Calculated properties

| formula | symmetry | system | theory | density of states within about 0.2 eV of the Fermi level [states/eV per atom] |
|---|---|---|---|---|
| tetragonal PtRh2V3(110) slab | P4/mmm, no. 123 | 5.7 Å film | DFT-HSE06 | 0.751 |